Computed values

Compound; Symmetry; Case; Functional; Thermopower at 900 K for a doping level of 1e+18 cm⁻³ [uV/K]; Thermopower at 900 K for a doping level of 1e+19 cm⁻³ [uV/K]; Thermopower at 900 K for a doping level of 1e+20 cm⁻³ [uV/K]; Thermopower at 900 K for a doping level of 1e+21 cm⁻³ [uV/K]
In2TeS4; I4/m; holes; HSE06 + SOC; 816; 617; 418; 217